Simulation summary

formula; symmetry; system; theory; remark; result
adsorbate-free Mo(110) surface; -; ordered monolayer of the thiol C6H6S (R-SH → RS* + ½ H2, R = phenyl), 3.58 molecules/nm², 1 per cell; rev-vdW-DF2; -; "mean number of bonds to the surface 3 per molecule; mean bond length from the molecule's S to the surface's Mo 2.50 Å"
amorphous mixed oxide of indium, gallium and zinc in the atomic proportions 2:1:3; -; "Zn atom (bonded to 5 O; 3.28 Å from the defect) at an O vacancy holding one H (charge +1; as H on metal; the missing O was bonded to 1 In, 1 Ga and 2 Zn; nearest metals Ga at 1.8 Å, Zn at 2.0 Å, Zn at 2.4 Å, In at 2.6 Å and Zn at 3.5 Å)"; LAK on r²SCAN geometries; "such values missed their lab check; a learned potential made the glass"; quadrupole coupling C_Q of ⁶⁷Zn 30.7 MHz
trigonal Ba7Al13; P-3m1, no. 164; geometry optimized at the r²SCAN level; DFT-PBEsol; -; "ballistic conductance per area (across the (0001) plane) 0.131 ×10¹⁵ S/m²; ballistic conductance per area (across the (10-10) plane) 0.286 ×10¹⁵ S/m²; ballistic conductance per area (across the (11-20) plane) 0.282 ×10¹⁵ S/m²; ballistic conductance per area (across the (10-11) plane) 0.281 ×10¹⁵ S/m²"
pristine NiAl (110) facet; -; "surface Al atom (bonded to 6 Ni and 2 Al, and to N of the adsorbate; 0.6 Å above the adsorbate-free surface's top heavy atom) beside intact adsorbed HfCp(NMe2)3, adsorbed at a surface density of 1.08 × 10¹⁴ per cm²"; RPBE ΔSCF on r²SCAN+rVV10 geometries; its lab check passed, but had no case like this; core-level Al 2p3/2 binding-energy shift (relative to the substrate's own line) 0.30 eV
gaseous InH3(C2H4); -; name: (ethylene)trihydridoindium; binary-encounter-Bethe (BEB) theory on Hartree-Fock orbitals with an ωB97M-V threshold; not checked against measurements; "peak total electron-impact ionization cross section 10.5 Å²; electron energy at the peak of the ionization cross section 71 eV"
2H-MoS2 (P63/mmc) with P on 1% of the S sites (3.7×10²⁰ cm⁻³); -; bulk layered crystal, periodic array of neutral dopants, at the undoped r2SCAN+rVV10 lattice, no spin-orbit coupling; LAK on r²SCAN+rVV10 geometries; not checked against measurements; "energy of the conduction valley at K relative to the band edge (undoped host) 0.038 eV; change on doping in the energy of the conduction valley at K relative to the band edge -0.001 eV"
pristine RuAl (110) facet; -; Ru atom (bonded to 7 C, and to 2 Al of the surface) of intact adsorbed tricarbonyl(2,3-dimethylbutadiene)ruthenium, adsorbed at a surface density of 1.00 × 10¹⁴ per cm²; r²SCAN+rVV10; at best metastable, as a reacted form is lower; "shortest bond length Ru-C 2.05 Å; longest bond length Ru-C 2.28 Å; shortest bond length Ru-Al (to the surface) 2.62 Å; longest bond length Ru-Al (to the surface) 2.64 Å; height above the adsorbate-free surface's top heavy atom 2.1 Å"
isolated gold adatom on an unsupported 2H-MoS2 monolayer; -; -; r²SCAN+rVV10; not checked against measurements; formation energy when neutral (from fcc Au) 2.78 eV
Ru(0001), with a quarter layer of O in hcp hollows (2×2); -; "N atom (in C2H6N; bonded to 2 C, and to Ru of the surface) of reacted Sn(NMe2)4 (split into C6H18N3Sn (on Ru) and C2H6N (on Ru)), coverage 0.99 per nm²"; r²SCAN ΔSCF on r²SCAN+rVV10 geometries; "not checked against measurements; other products may be lower"; "core-level N 1s binding-energy shift (relative to N bonded to 2 C and Sn in gaseous Sn(NMe2)4, after adding the adsorbate-free surface's work function) -0.88 eV; initial-state part of the N 1s shift (relative to N bonded to 2 C and Sn in gaseous Sn(NMe2)4, after adding the adsorbate-free surface's work function) 2.48 eV; final-state (screening) part of the N 1s shift (relative to N bonded to 2 C and Sn in gaseous Sn(NMe2)4, after adding the adsorbate-free surface's work function) -3.36 eV"
wurtzite Al0.67Sc0.33N with 8.33% Gd on the cation sublattice; -; stress-free, Al28Sc16Gd4N48 SQS supercell, one configuration; DFT (LDA); -; "static permittivity perpendicular to c (at fixed strain) 10.62; static permittivity along c (at fixed strain) 14.77"
C-substituted Si (Fd-3m, dopant site fraction 3.12%, dopant density 1.5×10²¹ cm⁻³); -; periodic dopants in the neutral charge state, lattice vectors of the r2SCAN-relaxed undoped host, spin-orbit effects omitted; TASK on r²SCAN geometries; not checked against measurements; number of free carriers per dopant in the host's bands 0.00
one Ta atom on free-standing monolayer 1H-MoS2 with a vacancy of one Mo and all its six S neighbours; -; where it lands; r²SCAN+rVV10; -; "Bader charge of Ta 1.40 e; Hirshfeld moment of Ta 0.04 μB; net spin moment 1 μB; shortest Ta-S distance 2.47 Å; shortest Ta-Mo distance 2.96 Å"
hydrogen-covered germanium (001)-2×1 surface with its in-plane lattice parameter changed by +1.5%; -; reaction H* + H* → H2(g) (recombinative desorption) with one atom from each of two neighbouring top atoms that aren't dimerised (GeH-H and GeH-H), 2.64 nm² supercell; transition-state theory on RPBE//r²SCAN+rVV10; "r2SCAN+rVV10 missed its lab check on barriers; a lower path may exist"; "log10 of the rate constant of crossing the barrier in s⁻¹ (300 °C) -0.2; log10 of the rate constant of crossing the barrier in s⁻¹ (400 °C) 2.1; log10 of the rate constant of crossing the barrier in s⁻¹ (500 °C) 3.9"
magnesium- and silicon-codoped wurtzite AlN, with 16.7% and 16.7% of cation sites occupied, respectively; -; (0001) film, ε_xx = ε_yy = -2%, single SQS cell (Al32Mg8Si8N48); r²SCAN+rVV10; this method missed its lab check; electromechanical coupling kt² 3.6 %
the reaction SiHCl2* → SiHCl* + Cl* on Si-terminated HfSi(210) (axes b < c < a); -; -; rev-vdW-DF2; this method missed its lab check; activation barrier from the adsorbed reactant 0.11 eV
the reaction Zn(C2H5)(acac)* → Zn(C2H5)* + acac* on Rh(111); -; acac: acetylacetonate; optB88-vdW//rev-vdW-DF2; the same calculation in rev-vdW-DF2 missed its lab check; "activation barrier from the adsorbed reactant 0.16 eV; energy of the transition state relative to the gas-phase reactant -2.21 eV"
polar orthorhombic (Pca21) ZrO2 with Ca on 9.38% of the cation sites and compensating vacancies on 4.69% of the O sites; -; mechanically free, single Zr29Ca3O61 SQS, monodomain, long axis as 1, polarization as 3, sign of P taken from the fluorite reference; DFT (LDA); "not checked against measurements; the polar phase is strongly distorted; uncertain, as one strain is very soft; functionals disagree widely"; piezoelectric constant d33 -2.8 pm/V
gaseous MgClBr⁻; -; doublet, anion of: bromochloromagnesium; ωB97X-D3(BJ); -; zero-point energy 0.048 eV
pseudomorphic Ir on 1L-WSe2; -; 1 ML; r²SCAN+rVV10; -; "work function 4.62 eV; shortest distance from the first layer to substrate Se 2.29 Å; Bader charge per atom of the first layer -0.08 e; magnitude of the top layer's Hirshfeld spin moment per atom 0.81 μB; top layer's d-band centre relative to the Fermi level -1.15 eV"
an isolated pair of neutral Y and Cs atoms; -; lowest electronic state found, relative to the separate atoms; scalar-relativistic Hartree-Fock; not checked against measurements; "interaction energy (0.35 Å apart) 8328.1 eV; interaction energy (0.4 Å apart) 5713.2 eV; interaction energy (0.45 Å apart) 4100.6 eV; interaction energy (0.5 Å apart) 3054.6 eV; interaction energy (0.6 Å apart) 1778.0 eV; interaction energy (0.7 Å apart) 1051.6 eV"
amorphous indium-gallium oxide (1:5 In:Ga); -; "H atom (neighbours Ga at 1.58 Å (which has 3 O), In at 2.10 Å (5 O); nearest O at 2.61 and 2.84 Å) at an O vacancy holding one H (charge 0; as H on metal; the missing O was bonded to 1 In and 2 Ga; nearest metals Ga at 1.8 Å, Ga at 2.0 Å, In at 2.1 Å, Ga at 3.6 Å and Ga at 3.6 Å)"; DFT (r2SCAN); "not checked against measurements; a learned potential made the glass; it may ionize in a larger cell; this form is never the stable one in HSE06"; "isotropic ¹H hyperfine coupling 74.8 MHz; principal ¹H hyperfine value (smallest in size) 69.0 MHz; principal ¹H hyperfine value (middle in size) 70.8 MHz; principal ¹H hyperfine value (largest in size) 84.7 MHz"
amorphous In-Ga oxide (In:Ga = 3:1); -; "O atom (bonded to 2 In and 1 Ga; 2.92 Å from the defect) at interstitial H (charge -1; as a hydroxyl; nearest metals In at 2.5 Å, In at 2.7 Å, In at 2.7 Å, In at 2.7 Å and In at 2.8 Å)"; LAK on r²SCAN geometries; "such values missed their lab check; a learned potential made the glass; it may ionize in a larger cell; metals trap two of the electrons, and in HSE06 such forms are almost never as stable as charge +1"; quadrupole coupling C_Q of ¹⁷O 4.74 MHz
a-InGaZnO4 (cooling rate 270 K/ps); -; "O atom (bonded to 2 In and 2 Zn; 3.94 Å from the defect) at interstitial H (charge +1; as a hydroxyl; nearest metals Ga at 2.4 Å, Zn at 2.4 Å, Zn at 2.6 Å, Zn at 2.9 Å and Zn at 3.2 Å)"; DFT (r2SCAN); "not checked against measurements; a learned potential made the glass; without the cell's charged background, about 0.2 eV higher per unit of positive charge; with the core hole its sign may differ"; "initial-state O 1s binding-energy shift (relative to its element's mean in the defect-free film) -0.16 eV; initial-state O 1s binding-energy shift (relative to the same atom without the defect) -0.14 eV"
CHCCH* decomposition to CHC* + CH* on an Si-terminated PtSi(011) slab with axes labelled so that b < a < c; -; -; RPBE//rev-vdW-DF2; -; activation barrier from the adsorbed reactant 2.97 eV